DFT results

1. LiNaFrP [Pmn2_1]: HSE06 hybrid DFT formation energy -0.4 eV per atom
2. W4V5Nb [P4/mmm]: HSE06 hybrid DFT (remark: doubtful: it includes the strain energy of another functional's geometry) formation energy -0.1 eV per atom
3. Ta3MoW4B4 [Amm2]: HSE06 hybrid DFT (remark: doubtful: it includes the strain energy of another functional's geometry) formation energy -0.5 eV per atom
4. Sc4C2F [R-3m]: DFT (PBEsol) formation energy -1.2 eV per atom
5. Au2C3S3 [P-1]: PET-OMAD-S (machine-learned potential) formation energy 0.1 eV per atom
6. CuMgSTe [Cc]: DFT-LDA (remark: doubtful: it includes the strain energy of another functional's geometry) formation energy -0.6 eV per atom
7. ordered TiPtGe0.4Si0.6 [Imm2]: SevenNet-l3i5 (machine-learned potential) formation energy -0.9 eV per atom
8. Zn2Zr3Sc2 [R3m]: r2SCAN+SOC (remark: doubtful: it includes the strain energy of another functional's geometry) formation energy -0.2 eV per atom